Q: What does DFT (r2SCAN) give for orthorhombic niobium subcarbide in Pnma?
A: The elastic Debye temperature is 556.6 K.
In the lab, NbC0.5 (alloy, rhombic) shows a Debye temperature of 662 K (calorimetric).

Task: estimate the EAM (force field) result for monoclinic Fe2Ni3Pt5 in C2/m.
Answer: elastic Debye temperature 260.5 K

Task: estimate the DFT (PBEsol) result for monoclinic Al5Co2Cu2Ir in C2/m.
Answer: elastic Debye temperature 470.2 K

Q: What does MACE-MPA-0 (machine-learned potential) give for HfRh3In2 in Cmmm (remark: doubtful: it relaxed to a cell whose proportions differ from the given one's by over 8%)?
A: The elastic Debye temperature is 224.6 K.